DFT results

PBE run on WGe2SiO8 [Immm], (001) plane strained biaxially by +2.4%, remaining dimensions unchanged finished: density of states within about 0.4 eV of the Fermi level = 0.230 states/eV per atom, energy relative to the unstrained cell = 16.86 meV/atom, mean in-plane stress, positive in tension = 10.98 GPa
r2SCAN run on Mn2CoNi [Pmmm], (010) in-plane biaxial strain of +2.4% (remark: doubtful: the average over energy may be far from the value at the Fermi level itself, and can even change the other way) finished: density of states within about 0.4 eV of the Fermi level = 0.760 states/eV per atom, spin polarisation near the Fermi level = -40.50 %
r2SCAN run on Ta2MoC3 [C2/m], uniaxial strain ∥ [001]: +1.5% finished: density of states within about 0.4 eV of the Fermi level = 0.388 states/eV per atom, energy relative to the unstrained cell = 3.520 meV/atom, uniaxial stress, positive in tension = 6.999 GPa
LAK run on Au3InGe4 [P-3m1] finished: density of states within about 0.4 eV of the Fermi level = 0.379 states/eV per atom